Task: estimate the r2SCAN+D4 result for Bi1 S3 Sc1 (P2₁/m).
Answer: magnetization M 0.00 μ_B/atom

Task: estimate the HSE06 hybrid DFT result for LiIn5O8 (F-43m).
Answer: magnetization M 0.00 μ_B/atom

Task: estimate the r2SCAN meta-GGA result for Ag3AsS4 (Pmn21).
Answer: magnetization M 0.00 μ_B/atom

Task: estimate the r2SCAN meta-GGA result for Ru1 Si1 Ta1 (Ima2).
Answer: magnetization M 0.00 μ_B/atom